With r2SCAN, we obtain for tetragonal Au1 Cr1 Ni6 in P4/mmm, tetragonal (remark: metallic, and in good metals electrons carry most of the heat) a bulk over shear modulus of 2.14, a longitudinal sound speed of 5.36 km/s, a transverse sound speed of 2.87 km/s, a mean sound speed of 3.21 km/s, a Debye temperature of 422 K and a minimum lattice thermal conductivity of 1.2 W/(m K).
With r2SCAN, we obtain for rhombohedral C1 Fe6 N1 in R-3, rhombohedral a states at the Fermi level of 0.68 per eV per atom.
Calculations on tetragonal Na6 O5 Zr1 in I4mm, tetragonal with r2SCAN yield an electron mass (in the ab plane) of 0.47 m_e and an electron mass (along c) of 0.50 m_e.
Calculations on Cu4Ge in Imma with HSE06 yield a calculated band gap of 0.00 eV.
Calculations on Sr2Ni4GeP3 in P-4m2 with r2SCAN yield a permittivity at 633 nm (ε1) of -4.4 and a permittivity at 633 nm (ε2) of 11.
Calculations on Ba3Ag3Ga8 in Immm with r2SCAN yield an absorption of a small sphere in water (400 to 700 nm) of 12 μm²/μm³ and an absorption of a small sphere in water (700 to 1350 nm) of 4.7 μm²/μm³.
With r2SCAN, we obtain for cubic Ir1 Mn1 Ru1 Sn1 in F-43m, cubic a colour CIELAB (L*) of 73, a colour CIELAB (a*) of 0.00, a colour CIELAB (b*) of -2 and a colour CIELAB (C*) of 2.
Calculations on YMnO3 in P21/m with r2SCAN+U yield a mean Bader charge (Y) of 2.25 e, a mean Bader charge (Mn) of 1.78 e and a mean Bader charge (O) of -1.34 e.
With r2SCAN+U, we obtain for rhombohedral Co1 O12 P3 Ti1 Zn1 in R3c, rhombohedral a hole mass (in the ab plane) of 2.0 m_e and a hole mass (along c) of 12 m_e.
Calculations on tetragonal Pt1 Ru2 Zr3 in P4/mmm, tetragonal with r2SCAN yield a colour CIELAB (L*) of 74, a colour CIELAB (a*) of 3, a colour CIELAB (b*) of 2 and a colour CIELAB (C*) of 3.
With r2SCAN+rVV10, we obtain for (NH4)2Pt(C2O4)2·2H2O in P21/c a mean Bader charge (N) of -1.20 e, a mean Bader charge (H) of 0.54 e, a mean Bader charge (Pt) of 0.94 e, a mean Bader charge (C) of 1.73 e and a mean Bader charge (O) of -1.20 e.
Calculations on orthorhombic Fr1 Hg1 La1 Se3 in Cmcm, orthorhombic with r2SCAN+rVV10 yield an energy of formation of -1.50 eV/atom.
Calculations on triclinic Al17 N3 O21 in P1, triclinic with r2SCAN yield a bulk over shear modulus of 1.67, a longitudinal sound speed of 10.4 km/s, a transverse sound speed of 5.99 km/s, a mean sound speed of 6.65 km/s, a Debye temperature of 947 K and a minimum lattice thermal conductivity of 2.8 W/(m K).
Calculations on monoclinic Co2 Ga2 In3 Zr4 in P2/m, monoclinic with r2SCAN yield a net moment of 0.00 μB/atom.
With r2SCAN+rVV10 shifted to the HSE06 gap, we obtain for monoclinic La1 Pb2 S4 Tl1 in P2/m, monoclinic a calculated onset above band gap of 0.33 eV, an onset of direct absorption at 10 per μm of 2.44 eV, a direct absorption at 589 nm of 6.0 per μm and an efficiency of an ideal solar cell 0.5 μm thick by direct absorption of 25.8 %.
Calculations on Y3MgRh2 in Ibam with r2SCAN yield a colour CIELAB (L*) of 77, a colour CIELAB (a*) of 4, a colour CIELAB (b*) of 7 and a colour CIELAB (C*) of 8.
With r2SCAN, we obtain for tetragonal Au4 Cu4 Sn1 in I4/m, tetragonal a shear modulus of 16.2 GPa, a Young's modulus of 46.5 GPa, a Poisson ratio of 0.44, a density of 13.6 g/cm³, a hydrostatic bulk modulus of 120 GPa and a universal anisotropy index of 1.5.
Calculations on tetragonal In6 Ir4 La1 in I-42m, tetragonal with r2SCAN yield an elastic constant (C11) of 166 GPa, an elastic constant (C12) of 100 GPa, an elastic constant (C13) of 90.0 GPa, an elastic constant (C33) of 199 GPa, an elastic constant (C44) of 35.9 GPa and an elastic constant (C66) of 32.5 GPa.
Calculations on RbTl5Cl6 in C2/m with HSE06 yield a calculated least direct gap of 3.59 eV, a calculated band gap with spin-orbit coupling of 3.34 eV and a calculated least direct gap with spin-orbit coupling of 3.35 eV.
With r2SCAN, we obtain for tetragonal Al2 Pd5 Ta1 in I4/mmm, tetragonal a colour CIELAB (L*) of 81, a colour CIELAB (a*) of -5, a colour CIELAB (b*) of 2 and a colour CIELAB (C*) of 6.
With r2SCAN+U, we obtain for monoclinic Cr1 Na1 O6 Ti2 in C2/c, monoclinic a net moment of 0.00 μB/atom.
With r2SCAN, we obtain for HoRhGe in Pnma a shear modulus of 60.8 GPa, a Young's modulus of 158 GPa, a Poisson ratio of 0.30, a density of 10.3 g/cm³, a hydrostatic bulk modulus of 132 GPa and a universal anisotropy index of 0.35.
Calculations on monoclinic Mo1 S6 Ta2 in C2/m, monoclinic with r2SCAN+rVV10 yield a reflectance (450 nm) of 40 %, a reflectance (550 nm) of 41 %, a reflectance (633 nm) of 35 % and a reflectance (650 nm) of 34 %.
Calculations on CeAuZn in Pnma with r2SCAN yield a log moment slope with log volume of 0.51 and a hydrostatic bulk modulus of 69.1 GPa.